Crystal	Space group	Case	Theory	Remark	γ_surf [J/m²]
BiSnO₂Cl(110) surface	No. 63	-	r2SCAN+rVV10	-	0.5
K₂TeSe₃(101) surface	No. 14	-	r2SCAN+rVV10	-	0.2
NaCl-type tin arsenide(110) surface	-	-	r2SCAN+rVV10	-	0.7
Ti₂CdC(10-10) surface	No. 194	-	r²SCAN	-	1.9
hexagonal zirconium monoxide(10-11) surface	-	-	r²SCAN	-	1.7
NaMg₆GaO₈(201) surface	No. 123	-	r²SCAN	may be polar	1.3
Sc₁₆InGe₇Se₃₂(111) surface	No. 215	-	r²SCAN	-	0.5
LaMg₆Zn₄(21-30) surface	No. 187	-	r²SCAN	-	1.0
Cu₂ZnGeTe₂S₂(011) surface	No. 1	-	r²SCAN	-	0.4
SrAl12	I4/mmm	(310) surface	r²SCAN	-	0.9
Rh₆AgIn₅(132) surface	No. 65	-	r²SCAN	-	1.5
scheelite-type potassium pertechnetate(112) surface	No. 88	-	r²SCAN	-	0.2
Fe₇Ni₂(11-20) surface	No. 164	-	r²SCAN	-	2.4
Sr₃Al₂As₄(101) surface	No. 15	-	r²SCAN	-	0.5
FeCo₂(103) surface	No. 139	-	r²SCAN	-	2.6
calcium titanate(01-15) surface	No. 161	-	r²SCAN	-	1.3
ZrMoMn(100) surface	No. 74	-	r²SCAN	-	2.4
Ag₂PbSe₃(011) surface	No. 9	-	r2SCAN+rVV10	perhaps lowered by a distortion	0.4
lammerite (Cu3(AsO4)2)	P21/c	(001) surface	r²SCAN	may be polar	0.9
ZrRh(101) surface	No. 63	-	r²SCAN	-	1.8
BaAg4Ga2	I4/mmm	(310) surface	r²SCAN	-	0.5
Fe8Ga	R-3	(2-1-13) surface	r²SCAN	-	2.3
W2Si	Fddd	(010) surface	r²SCAN	-	2.8
Ag₂CdSiS₄(120) surface	No. 31	-	r2SCAN+rVV10	perhaps lowered by a distortion	0.4